Within r2SCAN, AgGeS₂ [Pmn2₁] is found to have an electrons per atom (filled shells, Ag 4d) of 9.8, a band centre from the Fermi level (filled shells, Ag 4d) of -3.32 eV, an electrons per atom (filled shells, Ge 4s) of 1.5, a band centre from the Fermi level (filled shells, Ge 4s) of -8.56 eV, an electrons per atom (filled shells, Ge 4p) of 2.1 and an electrons per atom (filled shells, S 3p) of 4.6.